DFT results

* K2AgVS4 in Fddd, electrons: r2SCAN with spin–orbit coupling (remark: The undoped crystal's own electrons and holes change the coefficient by 10 μV/K or more up to 10¹⁸ per cm³ at 900 K, and the second set's often at heavier doping and lower temperature too. Those values hang on the gap, and on giving electrons and holes the same relaxation time. r2SCAN usually makes a gap too narrow. HSE06 gives these bands a gap of 2.31 eV; The electrons are so heavy that they may hop rather than move in bands, which the calculation assumes) Seebeck coefficient at 600 K (doping 1e+18 per cm³) -795 μV/K, Seebeck coefficient at 600 K (doping 1e+19 per cm³) -596 μV/K, Seebeck coefficient at 600 K (doping 1e+20 per cm³) -399 μV/K, Seebeck coefficient at 600 K (doping 1e+21 per cm³) -208 μV/K
* pyrophyllite dehydroxylate (Al₂Si₄O₁₁), free holes: r2SCAN with spin–orbit coupling (remark: The holes are so heavy that they may hop rather than move in bands, which the calculation assumes) Seebeck coefficient at 300 K (doping 1e+18 per cm³) 690 μV/K, Seebeck coefficient at 300 K (doping 1e+19 per cm³) 492 μV/K, Seebeck coefficient at 300 K (doping 1e+20 per cm³) 294 μV/K, Seebeck coefficient at 300 K (doping 1e+21 per cm³) 104 μV/K